[r2SCAN+rVV10] OH-terminated α-cristobalite SiO₂(101) with 4.9 single Si-OH groups per nm², band of the bend of OH bonded to Si (mixed with the Si-O stretch of OH bonded to Si; motion of the slab's own bonds; the higher in wavenumber of 2 such; one mode per cell) at the reacting site before the step O-MoOCl3* + H → O-MoOCl2* + HCl (earlier: MoOCl4 binds at O-H and loses Cl as HCl), cell area 1.6 nm² (remark: not checked against measurements): infrared intensity I⊥ (per cell, field perpendicular to the surface plane) = 30 km/mol